First-principles data

[LAK on r2SCAN geometries] amorphous phase of In-Ga-Zn-O with 3:2:1 cation stoichiometry, O atom (bonded to 1 In and 2 Ga; 2.77 Å from the defect) at an O vacancy (charge 0; the missing O was bonded to 2 In and 1 Ga; nearest metals In at 1.7 Å, In at 1.9 Å, Ga at 2.6 Å, Ga at 3.1 Å and Ga at 3.4 Å) (remark: such values missed their lab check; a learned potential made the glass): C_Q (e²qQ/h) of ¹⁷O = 5.45 MHz
[r2SCAN] amorphous phase of In-Ga-Zn-O with 2:1:1 cation stoichiometry, O atom (bonded to 2 In and 1 Ga; 3.38 Å from the defect) at an O vacancy with one H 2.6 Å away (charge -1; as H on metal; the missing O was bonded to 3 In; the metals nearest to the vacant site are In at 1.7 Å, In at 1.8 Å, In at 2.3 Å, In at 3.1 Å and Ga at 3.4 Å) (remark: such values missed their lab check; a learned potential made the glass; it may ionize in a larger cell; metals trap two of the electrons, and in HSE06 such forms are almost never as stable as charge +1): C_Q (e²qQ/h) of ¹⁷O = 4.93 MHz, quadrupole asymmetry parameter η = 0.77
[r2SCAN] amorphous indium zinc oxide with an atomic In:Zn ratio of 5:1, O atom (of a hydroxyl; neighbours Zn at 2.02 Å (which has 4 O), In at 2.19 Å (5 O), In at 2.35 Å (6 O); H at 0.988 Å; 0.99 Å from the defect) at two interstitial H from a split H2 (charge 0; as one H on metal and a hydroxyl; the metals nearest to either H are In at 1.8 Å, Zn at 2.3 Å, In at 2.6 Å, In at 2.8 Å and In at 3.2 Å) (remark: such values missed their lab check; a learned potential made the glass): C_Q (e²qQ/h) of ¹⁷O = -4.33 MHz, quadrupole asymmetry parameter η = 0.51
[r2SCAN] amorphous Ga-Zn oxide (Ga:Zn = 1:2), O atom (bonded to 1 Ga and 3 Zn; 2.26 Å from the defect) at an O vacancy (charge +2; the missing O was bonded to 1 Ga and 2 Zn; nearest metals Zn at 1.7 Å, Ga at 2.6 Å, Zn at 3.1 Å, Zn at 3.2 Å and Ga at 3.3 Å) (remark: such values missed their lab check; a learned potential made the glass; the sign means little, as η is near 1): C_Q (e²qQ/h) of ¹⁷O = -1.21 MHz, quadrupole asymmetry parameter η = 0.93
[r2SCAN] amorphous gallium zinc oxide with an atomic Ga:Zn ratio of 5:1, O atom (bonded to 2 Ga and 1 Zn at 1.83 to 1.99 Å), defect-free, melt-quenched sample 4 (remark: such values missed their lab check; a learned potential made the glass): C_Q (e²qQ/h) of ¹⁷O = 5.49 MHz, quadrupole asymmetry parameter η = 0.05
[HSE06 on r2SCAN geometries] amorphous In-Ga-Zn oxide (In:Ga:Zn = 1:4:1), O atom (bonded to 3 Ga; 3.65 Å from the defect) (the higher in coupling of 2 such) at an O vacancy holding two H (charge +2; as one H on metal and a hydroxyl; the missing O was bonded to 2 Ga and 1 Zn; nearest metals Ga at 1.9 Å, Ga at 2.2 Å, Zn at 2.6 Å, Ga at 3.0 Å and Ga at 3.6 Å) (remark: such values missed their lab check; a learned potential made the glass): C_Q (e²qQ/h) of ¹⁷O = 6.42 MHz
[HSE06 on r2SCAN geometries] amorphous indium gallium oxide with an atomic In:Ga ratio of 1:2, O atom (bonded to 1 In and 2 Ga at 1.88 to 2.15 Å), defect-free, melt-quenched sample 3 (remark: such values missed their lab check; a learned potential made the glass; the sign means little, as η is near 1): C_Q (e²qQ/h) of ¹⁷O = 5.25 MHz
[HSE06 on r2SCAN geometries] amorphous gallium zinc oxide with an atomic Ga:Zn ratio of 1:1, O atom (bonded to 2 Ga and 1 Zn at 1.84 to 2.07 Å), defect-free, melt-quenched sample 7 (remark: such values missed their lab check; a learned potential made the glass): C_Q (e²qQ/h) of ¹⁷O = 5.20 MHz